DFT results

Task: estimate the MACE-MPA-0 (machine-learned potential) result for Ag_i× in hexagonal Ag6AuPd in P-6m2, hexagonal (24-atom cell, from the pure elements).
Answer: formation energy E_f 2.65 eV